- monoclinic zirconia, substitutional Al on the Zr site (AlZr), charge state -1: HSE06 on-site force constant of Al (softest direction) 9.3 eV/Å², on-site force constant of Al (intermediate direction) 11.1 eV/Å², on-site force constant of Al (stiffest direction) 16.2 eV/Å²
- bixbyite indium oxide, substitutional Al on the In site (AlIn), neutral defect on the S$_{6}$ indium site: HSE06 on-site force constant of Al (softest direction) 10.5 eV/Å², on-site force constant of Al (intermediate direction) 13.2 eV/Å², on-site force constant of Al (stiffest direction) 13.2 eV/Å²
- cubic BAs (space group F-43m), Al on B's site, neutral: r2SCAN on-site force constant of Al (in any direction) 18.1 eV/Å²
- 4H-silicon carbide, substitutional Al on the C site (AlC), 4H, hexagonal C site, charge state -1: r2SCAN on-site force constant of Al (softest direction) 24.3 eV/Å², on-site force constant of Al (intermediate direction) 25.4 eV/Å², on-site force constant of Al (stiffest direction) 25.4 eV/Å²